Calculated properties

compound  space group  method  formation energy [eV atom⁻¹]  expt.
platinum antimonide Pt7Sb  Fm-3m  r2SCAN  -0.10  -
ScO(OH)  Cmc2_1  r2SCAN+D4  -2.85  ScO(OH) (orthorhombic): formation enthalpy = -1093.3 kJ/mol, or -2.8328 eV/atom (298 K)
low-temperature monoclinic BaBiO3  P2_1/c  r2SCAN  -2.00  -
lutetium platinum boride LuPtB  Pnma  PBE  -0.68  -
InAsO4  I-4  HSE06  -1.39  InAsO4 (phase not stated): formation enthalpy = -233.8 kcal/mol (298 K)
intermetallic Li2SrHg  Fm-3m  r2SCAN  -0.19  -
strontium bismuth oxide SrBiO3  R3  r2SCAN  -1.97  -
lithium nitride LiN3  C2/m  r2SCAN+rVV10  -0.21  formation enthalpy = 2.6 kcal/mol (298 K)